Calculated properties

compound, symmetry, case, theory, remark, result
β-Ga2O3, C2/m, "Al on Ga's site, tetrahedral Ga site, neutral, 1e20 defects/cm³, averaged over directions", PBEsol (partly with r²SCAN force constants) + T-matrix and Boltzmann transport, the same calculation in r2SCAN missed its lab check, lattice thermal conductivity κL at 200 K 26.7 W/m·K; lattice thermal conductivity κL at 400 K 11.8 W/m·K; lattice thermal conductivity κL at 600 K 7.67 W/m·K
Ge(001) 2×1 surface without co-adsorbates, -, "reaction SiH2* → Si* + H2(g) (elimination from an adsorbed fragment; the group's H leaves with one of its own H atoms) bridging neighbouring atoms of two dimers in one row (Ge and Ge), A = 2.56 nm² per surface cell", rev-vdW-DF2//r²SCAN+rVV10, not checked against measurements, activation energy 1.79 eV; reverse reaction barrier relative to the adsorbed product state 0.91 eV
"hydroxylated monoclinic HfO2(-111) surface (2.3 terminal OH/nm², 2.3 bridging OH/nm²)", -, "surface Hf atom (bonded to 7 O, and to F of the adsorbate; 1.9 Å below the adsorbate-free surface's top heavy atom) beside intact adsorbed WF6, θ = 0.76 nm⁻²", r²SCAN ΔSCF on r²SCAN+rVV10 geometries, "its lab check passed, but had no case like this; its calibration, in a metal, may not carry over; less sure for a transition metal in a compound", "Hf 4f7/2 BE (vs. E_vac of the adsorbate-free surface, one-point calibration to experiment) 21.75 eV"
reaction Ni(iPr-amd)2* → Ni(CH3CH(CH2)NC(CH3)NCH(CH3)CH3)(iPr-amd)* + H* on Al/Ni-terminated NiAl(110) precovered with 8.5 H per nm², -, "1.64 nm² cell, iPr-amd: N,N'-diisopropylacetamidinate", harmonic transition-state theory on RPBE//rev-vdW-DF2, "may be too fast, as any rise to the separated fragments isn't counted; the reactant is unbound in this method, so this means little", lg(k_fwd/s⁻¹) at 200 °C 2.3; lg(k_fwd/s⁻¹) at 300 °C 4.3; lg(k_fwd/s⁻¹) at 400 °C 5.8
the reaction H2* + F* → HF* + H* on Ru(0001) precovered with 5.9 I per nm², -, 1.02 nm² cell, harmonic transition-state theory on r²SCAN+rVV10//rev-vdW-DF2, "the same calculation in rev-vdW-DF2 missed its lab check on clean surfaces' barriers; the barrier may be too high, as the path starts above the reactants' lowest state", "log10 k_fwd (s⁻¹ per site, unit coverages) at 200 °C 1.4; log10 k_fwd (s⁻¹ per site, unit coverages) at 300 °C 3.3; log10 k_fwd (s⁻¹ per site, unit coverages) at 400 °C 4.6; log10 of the reverse rate constant in s⁻¹ at 300 °C, per site at unit coverages 6.1"
zircon-type hafnium silicate, -, "hydrogen-nitrogen pair (H_i–N_O), charge +2, C1 symmetry, local vibrational mode: the highest of 4, mainly a stretch of N-H", RPBE at r²SCAN's lattice, -, ν_harm 3214 1/cm
fragmentation of adsorbed CCHCHCHCC into CHCHCHC and C2 adspecies on Al-terminated RuAl(100), -, -, rev-vdW-DF2, this method missed its lab check, forward activation barrier from the adsorbed reactant 0.86 eV
silicon carbide (SiC), "F-43m, No. 216", "glide on (111) with slip vector 1/2[1-10], shuffle set, free-electron concentration of 2×10²⁰ cm⁻³", HSE06 on r²SCAN geometries, not checked against measurements, "unstable stacking energy, atoms relaxed only perpendicular to the fault plane 4218 mJ/m²"